First-principles data

[PBEsol, on the structure from r2SCAN+U, of the electrons alone] wakefieldite (YVO4): PBEsol refractive index = 2.068, Δn (PBEsol) = 0.209 [measured: refractive index 1.97 (at 800 nm), size of the birefringence 0.2268 (single crystal, at 589 nm, positive uniaxial)]
[PBEsol, on the structure from r2SCAN+rVV10, of the electrons alone] CsAuO [Pnma]: PBEsol refractive index = 2.041, Δn (PBEsol) = 0.633
[PBEsol, on the structure from r2SCAN, of the electrons alone] Ra(N3)2 [C2/m]: PBEsol refractive index = 1.704, Δn (PBEsol) = 0.492
[PBEsol, on the structure from r2SCAN+U, of the electrons alone, at long wavelengths] CaNiMnO5 [P-1]: PBEsol refractive index = 2.846, Δn (PBEsol) = 1.035
[PBEsol, on the structure from r2SCAN+rVV10, of the electrons alone] AgSbP2S6 [P-31c]: PBEsol refractive index = 2.891, Δn (PBEsol) = 0.806
[PBEsol, on the structure from r2SCAN+U, of the electrons alone] KFeO2 [Pna21]: PBEsol refractive index = 2.507, Δn (PBEsol) = 0.011